DFT results

Ge2Si in No. 44, at 8 GPa / DFT-PBEsol / lattice parameter a 3.842 angstrom / unit cell dimension b 11.50 angstrom / c lattice constant 5.416 angstrom / ρ_calc 4.810 g/cm^3 / average nearest-neighbour interatomic distance 2.338 angstrom / minimum first-shell distance around Ge 2.330 angstrom
PtNiGeSi in No. 11, (100) biaxial strain, ε = -0.75% / DFT-PBE / lattice parameter a 5.528 angstrom / unit cell dimension b 3.525 angstrom / c lattice constant 5.950 angstrom / ρ_calc 10.15 g/cm^3 / average nearest-neighbour interatomic distance 2.358 angstrom / minimum first-shell distance around Si 2.279 angstrom
Au8O3S in P-42m, +0.8% biaxial strain in the (001) plane / DFT-PBEsol / lattice parameter a 4.819 angstrom / c lattice constant 9.640 angstrom / ρ_calc 12.28 g/cm^3 / average nearest-neighbour interatomic distance 2.058 angstrom / minimum first-shell distance around S 2.223 angstrom / first-shell S bond distance (max.) 2.223 angstrom
cubic perovskite SrNbO3 / DFT-PBE / lattice parameter a 4.062 angstrom / ρ_calc 5.661 g/cm^3 / average nearest-neighbour interatomic distance 2.199 angstrom / minimum first-shell distance around O 2.031 angstrom / first-shell O bond distance (max.) 2.031 angstrom; vs measured: a = 4.023 Å (cubic perovskite)
Rb4Au7Sn2 in No. 166 / DFT-PBE / lattice parameter a 6.957 angstrom / c lattice constant 29.54 angstrom / ρ_calc 7.878 g/cm^3 / average nearest-neighbour interatomic distance 2.974 angstrom / minimum first-shell distance around Au 2.654 angstrom / first-shell Au bond distance (max.) 2.813 angstrom; vs measured: a = 6.801, c = 29.09 Å (single crystal, single-crystal X-ray diffraction)
Ba3Au2 in R-3, -1% biaxial strain in the (0001) plane / DFT-PBEsol / lattice parameter a 9.848 angstrom / c lattice constant 19.06 angstrom / ρ_calc 7.525 g/cm^3 / average nearest-neighbour interatomic distance 3.292 angstrom / minimum first-shell distance around Au 3.276 angstrom / first-shell Au bond distance (max.) 3.635 angstrom
InGaPAs in No. 6 / DFT-PBE / lattice parameter a 5.880 angstrom / unit cell dimension b 4.128 angstrom / c lattice constant 12.37 angstrom / ρ_calc 4.820 g/cm^3 / average nearest-neighbour interatomic distance 2.479 angstrom / β (conventional cell) 90.01 deg
TaNiAl2 in I-4m2, -3% uniaxial strain along [001] / DFT-PBE / lattice parameter a 3.847 angstrom / c lattice constant 7.922 angstrom / ρ_calc 8.315 g/cm^3 / average nearest-neighbour interatomic distance 2.721 angstrom / minimum first-shell distance around Ta 2.721 angstrom / first-shell Ta bond distance (max.) 2.761 angstrom
AlB3N4 in No. 25 / PBE+D3(BJ) / lattice parameter a 2.639 angstrom / unit cell dimension b 6.643 angstrom / c lattice constant 4.705 angstrom / ρ_calc 2.324 g/cm^3 / average nearest-neighbour interatomic distance 1.499 angstrom
Sn2Ge3Si3 in No. 156 / DFT-PBEsol / lattice parameter a 4.096 angstrom / c lattice constant 13.46 angstrom / ρ_calc 4.583 g/cm^3 / average nearest-neighbour interatomic distance 2.463 angstrom
CuZr in No. 8, (100) biaxial strain, ε = +1.2% / DFT-PBEsol / lattice parameter a 6.341 angstrom / unit cell dimension b 8.262 angstrom / c lattice constant 5.419 angstrom / ρ_calc 7.567 g/cm^3 / average nearest-neighbour interatomic distance 2.637 angstrom / minimum first-shell distance around Cu 2.538 angstrom; vs measured: unstrained CuZr (amorphous, metallic glass): density 7.33 g/cm³
Mn3FeSi4 in No. 146, +1% uniaxial deformation along [0001] / DFT-PBE / lattice parameter a 6.355 angstrom / c lattice constant 7.844 angstrom / ρ_calc 6.046 g/cm^3 / average nearest-neighbour interatomic distance 2.279 angstrom / minimum first-shell distance around Fe 2.279 angstrom / first-shell Fe bond distance (max.) 2.769 angstrom
cubic SrTiO3, at 16 GPa / DFT-PBE / lattice parameter a 3.838 angstrom / ρ_calc 5.388 g/cm^3 / average nearest-neighbour interatomic distance 2.078 angstrom / minimum first-shell distance around O 1.919 angstrom / first-shell O bond distance (max.) 1.919 angstrom / ΔV/V0 -7.634 %; vs measured: SrTiO3 (Pm-3m) at ambient pressure: density 5.13 g/cm³ (specific gravity); SrTiO3 (cubic perovskite, Pm-3m) at ambient pressure: a = 3.905 Å (bulk)
Hf4ZrN5 in No. 166, at 9 GPa / DFT-PBEsol / lattice parameter a 3.153 angstrom / c lattice constant 38.64 angstrom / ρ_calc 13.11 g/cm^3 / average nearest-neighbour interatomic distance 2.220 angstrom / minimum first-shell distance around Zr 2.265 angstrom / first-shell Zr bond distance (max.) 2.265 angstrom
LuNi2B in No. 180 / DFT-PBE / lattice parameter a 5.005 angstrom / c lattice constant 7.188 angstrom
TaMo3S5Se3 in No. 6, +0.75% uniaxial deformation along [001] / PBE+D3(BJ) / lattice parameter a 5.603 angstrom / unit cell dimension b 3.235 angstrom / c lattice constant 12.34 angstrom / ρ_calc 6.430 g/cm^3 / average nearest-neighbour interatomic distance 2.442 angstrom / minimum first-shell distance around S 2.406 angstrom